First-principles data

According to DFT (PBEsol), Li3CoNi3Al7 (R3m) has a density of 4.32 g/cm³ and a states at Fermi level of 0.34 per eV per atom.
According to DFT (r2SCAN), ZrNbGe2 (Cmcm) has an energy of formation of -0.55 eV per atom.
According to r2SCAN+rVV10, for the best-conducting or the mean polarisation, ScHg4H3 (P3m1) has a photon energy at which transitions between bands give an ε2 of 1 for the best-conducting or the mean polarisation of 0.31 eV.
At the DFT (r2SCAN) level, LiAl7 (P4/mmm) shows a phonon-limited resistivity at 300 K along the best direction in r2SCAN of 3.58 μΩ cm, a ratio of the highest to the lowest resistivity by direction in r2SCAN of 3.16, a phonon-limited resistivity at 77 K by Ziman's formula in r2SCAN of 0.43 μΩ cm, a rise of the phonon-limited resistivity with temperature at 300 K in r2SCAN of 0.40 % per K, a Drude lifetime of the electrons at 300 K in r2SCAN of 12.7 fs and a plasma energy in r2SCAN of 9.13 eV.
According to r2SCAN+rVV10, InGa2Se3 (C2/c) has a volume of 26.2 Å³ per atom.
At the DFT (r2SCAN) level, ThPtAg (P-6m2) shows a density of 13.29 g/cm³, a cohesive energy of 5.48 eV/atom and a states at Fermi level of 0.849 per eV per atom.
According to DFT (r2SCAN), 1H-CaAlSi (P-6m2) has an energy of formation of -0.45 eV per atom.
According to isotropic Eliashberg theory in r2SCAN, LaTlPb2 (P4/mmm) has a superconducting temperature by isotropic Eliashberg theory of 0.1 K.
According to DFT (r2SCAN), Li3BN2 (C2/m) has an electronic permittivity of 3.63.
At the PBE+D3 level, SbCl3 (R3c) shows a mean electron mass of 0.97 electron masses.
At the DFT (r2SCAN) level, NaTlF4 (I41/amd) shows a Fröhlich coupling α of the electrons of 2.97, a binding of the electrons' large polaron of 143.8 meV, a mean energy of the longitudinal polar phonons of 47 meV, an electronic permittivity behind the polarons of 2.73 and a static permittivity behind the polarons of 8.3.
According to r2SCAN+rVV10, PtZnSn (F-43m) has a share of sunlight that a flat surface absorbs of 22 % and a ratio of the second-greatest to the greatest of the three principal plasma energies of 1.